DFT results

With PBEsol, we obtain for GaAl₂Cr₆B₆ (space group C2/m, #12) a mean distance from the Cr site to its 6 nearest neighbours of 2.155 Å.

With r2SCAN+rVV10, we obtain for CrPSe₄ (space group C2/m, #12) a mean distance from the Cr site to its 6 nearest neighbours of 2.491 Å.

With rev-vdW-DF2, we obtain for CrSeSO₈ (space group Cm, #8) a mean distance from the Cr site to its 6 nearest neighbours of 1.935 Å.

Calculations on TaHfCr₂C₂N₂ (space group C2/m, #12) with r2SCAN yield a mean distance from the Cr site to its 6 nearest neighbours of 2.149 Å.

Calculations on MnCrSe₄ (space group C2/m, #12) with r2SCAN+rVV10 yield a mean distance from the Cr site to its 6 nearest neighbours of 2.492 Å.